DFT results

- Cu2ZnTiSe4 [P-42m]: HSE calculated band gap 1.74 eV
- W2N3 [P6_3/mmc, No. 194]: r²SCAN ratio of the second-greatest to the greatest of the three principal plasma energies 1, share of sunlight that a flat surface absorbs 63 %, transmittance of daylight through a film 10 nm thick 46 %, plasmonic quality −ε1/ε2 at 633 nm 0.00, reflectance at 633 nm 34 %, contrast of the reflectance between polarisations at 633 nm 13 points